DFT results

Calculations on a two-dimensional crystal of TaHfTiSe$_6$ (Cm, no. 8) (1 layer) with r²SCAN+D3(BJ) yield a work function of 5.09 eV.